DFT results

HSE06 on r2SCAN geometries predicts that a Ga atom (with a share of the trapped electrons; neighbours O at 1.94, 1.96 and 1.99 Å; nearest metal Zn at 2.49 Å; 2.6 Å from the defect) at interstitial H (charge -1; as a hydroxyl; nearest metals Ga at 2.4 Å, Ga at 2.5 Å, Ga at 2.5 Å, Ga at 2.6 Å and Zn at 2.6 Å) in gallium zinc oxide (amorphous, 5 Ga per 1 Zn) (remark: such values missed their lab check; a learned potential made the glass; metals trap two of the electrons; includes a lasting rearrangement of the glass) has a quadrupole coupling C_Q of ⁷¹Ga of -29.6 MHz and a field-gradient asymmetry η of 0.27.

HSE06 on r2SCAN geometries gives a Ga atom (bonded to 4 O at 1.83 to 1.88 Å) (the higher in coupling of 2 such) in indium gallium oxide (amorphous, 1 In per 1 Ga) (melt-quench model no. 6, without defects) (remark: such values missed their lab check; a learned potential made the glass) a quadrupole coupling C_Q of ⁷¹Ga of 27.0 MHz.

HSE06 on r2SCAN geometries gives a Ga atom (bonded to 4 O at 1.84 to 1.88 Å) (the higher in coupling of 2 such) in amorphous indium gallium zinc oxide with an atomic ratio of In:Ga:Zn = 1:1:4 (melt-quench model no. 6, without defects) (remark: such values missed their lab check; a learned potential made the glass) a quadrupole coupling C_Q of ⁷¹Ga of 15.7 MHz.

HSE06 on r2SCAN geometries gives a Ga atom (bonded to 4 O; 3.21 Å from the defect) at interstitial H (charge -1; as H on metal; nearest metals Ga at 1.5 Å, Zn at 2.3 Å, Ga at 3.1 Å, Ga at 3.2 Å and Ga at 3.2 Å) in amorphous indium gallium zinc oxide with an atomic ratio of In:Ga:Zn = 1:2:1 (remark: such values missed their lab check; a learned potential made the glass; usually not the lowest form at this charge) a quadrupole coupling C_Q of ⁷¹Ga of 24.5 MHz.

LAK on r2SCAN geometries gives a Ga atom (bonded to 4 O; 3.94 Å from the defect) at interstitial H (charge +1; as a hydroxyl; nearest metals Ga at 2.3 Å, Zn at 2.4 Å, Ga at 2.5 Å, Ga at 2.5 Å and Zn at 2.6 Å) in gallium zinc oxide (amorphous, 2 Ga per 1 Zn) (remark: such values missed their lab check; a learned potential made the glass) a quadrupole coupling C_Q of ⁷¹Ga of -21.9 MHz.

r2SCAN gives a Ga atom (bonded to 4 O; 2.87 Å from the defect) at interstitial H (charge -1; as a hydroxyl; nearest metals Zn at 2.5 Å, In at 2.6 Å, In at 2.7 Å, In at 2.7 Å and In at 2.7 Å) in a-InGaZnO4 (cooling rate 3 K/ps) (remark: such values missed their lab check; a learned potential made the glass; metals trap two of the electrons, and in HSE06 such forms are almost never as stable as charge +1; includes a lasting rearrangement of the glass) a quadrupole coupling C_Q of ⁷¹Ga of -10.0 MHz and a field-gradient asymmetry η of 0.53.

r2SCAN predicts that a Ga atom (bonded to 5 O; 3.16 Å from the defect) at an O vacancy (charge 0; the missing O was bonded to 1 In, 1 Ga and 2 Zn; nearest metals Ga at 1.7 Å, Zn at 2.0 Å, In at 2.4 Å, Zn at 2.5 Å and Ga at 3.2 Å) in amorphous indium gallium zinc oxide with an atomic ratio of In:Ga:Zn = 3:2:1 (remark: such values missed their lab check; a learned potential made the glass; the sign means little, as η is near 1) has a quadrupole coupling C_Q of ⁷¹Ga of 13.4 MHz and a field-gradient asymmetry η of 0.95.

LAK on r2SCAN geometries gives a Ga atom (bonded to 4 O; 3.61 Å from the defect) at an O vacancy (charge 0; the missing O was bonded to 4 Zn; nearest metals Zn at 1.5 Å, Zn at 1.7 Å, Zn at 2.4 Å, Zn at 2.9 Å and Zn at 3.0 Å) in gallium zinc oxide (amorphous, 1 Ga per 5 Zn) (remark: such values missed their lab check; a learned potential made the glass; includes a lasting rearrangement of the glass) a quadrupole coupling C_Q of ⁷¹Ga of 12.7 MHz.

HSE06 on r2SCAN geometries predicts that a Ga atom (bonded to 4 O; 2.31 Å from the defect) at interstitial H (charge -1; as a hydroxyl; nearest metals Ga at 2.2 Å, Ga at 2.3 Å, In at 2.7 Å, Ga at 3.3 Å and Ga at 3.6 Å) in amorphous In-Ga oxide (In:Ga = 1:5) (remark: such values missed their lab check; a learned potential made the glass; the structure isn't a minimum in HSE06; it may ionize in a larger cell; metals trap two of the electrons, and in HSE06 such forms are almost never as stable as charge +1) has a quadrupole coupling C_Q of ⁷¹Ga of -19.3 MHz.

r2SCAN predicts that a Ga atom (bonded to 5 O; to 6 O without the defect; 2.18 Å from the defect) at an O vacancy (charge 0; the missing O was bonded to 4 Ga; nearest metals Ga at 1.2 Å, Ga at 1.7 Å, Ga at 2.2 Å, Ga at 2.5 Å and Ga at 3.5 Å) in amorphous Ga2O3 (remark: such values missed their lab check; a learned potential made the glass) has a quadrupole coupling C_Q of ⁷¹Ga of -17.0 MHz and a field-gradient asymmetry η of 0.73.

LAK on r2SCAN geometries gives a Ga atom (bonded to 4 O; 3.80 Å from the defect) at an O vacancy with one H 2.0 Å away (charge -1; as H on metal; the missing O was bonded to 1 In and 2 Ga; the metals nearest to the vacant site are In at 1.5 Å, Ga at 2.0 Å, Ga at 2.6 Å, Zn at 3.3 Å and Ga at 3.4 Å) in amorphous In-Ga-Zn oxide (In:Ga:Zn = 2:3:1) (remark: such values missed their lab check; a learned potential made the glass; it may ionize in a larger cell; metals trap two of the electrons, and in HSE06 such forms are almost never as stable as charge +1) a quadrupole coupling C_Q of ⁷¹Ga of 28.3 MHz.

HSE06 on r2SCAN geometries predicts that a Ga atom (bonded to 4 O; 3.79 Å from the defect) at an O vacancy (charge 0; the missing O was bonded to 1 Ga and 2 Zn; nearest metals Ga at 1.5 Å, Zn at 1.6 Å, Zn at 1.8 Å, Zn at 2.9 Å and Zn at 3.8 Å) in amorphous Ga-Zn oxide (Ga:Zn = 1:1) (remark: such values missed their lab check; a learned potential made the glass) has a quadrupole coupling C_Q of ⁷¹Ga of 15.8 MHz.